{"formula": "tetragonal hafnium germanide (Hf2Ge)", "sg": "I4/mcm", "case": "(100)-oriented surface, slab thickness = 9.8 Å", "xc": "DFT (r2SCAN)", "WF [eV]": 3.00}
{"formula": "Ca2Cu4SiGe", "sg": "P-3m1", "case": "(10-10) surface, 10.6 Å film", "xc": "r2SCAN-L", "WF [eV]": 3.46}
{"formula": "Ge2SbTe4", "sg": "C2/m", "case": "(110) surface, 3.9 Å film", "xc": "r2SCAN+SOC", "WF [eV]": 4.74}
{"formula": "Ti2CrZn", "sg": "P4/mmm", "case": "(110) surface, 6.5 Å film", "xc": "DFT (r2SCAN)", "WF [eV]": 4.37}
{"formula": "tetragonal ScRuPtSn intermetallic", "sg": "I-4m2", "case": "(100)-oriented surface, slab thickness = 10.7 Å", "xc": "HISS", "WF [eV]": 4.03}
{"formula": "rhombohedral GeTiSe3", "sg": "R-3", "case": "two-dimensional (2D) nanosheet, 1 ML", "xc": "r2SCAN+rVV10", "WF [eV]": 4.78}
{"formula": "orthorhombic Zr2Ag4Zn3 intermetallic", "sg": "Fmmm", "case": "(001)-oriented surface, slab thickness = 20.1 Å", "xc": "hybrid DFT (HSE06)", "WF [eV]": 4.49}
{"formula": "rhombohedral SrAgBi intermetallic", "sg": "R-3m", "case": "(11-20)-oriented surface, slab thickness = 7.5 Å", "xc": "DFT (PBEsol)", "WF [eV]": 3.74}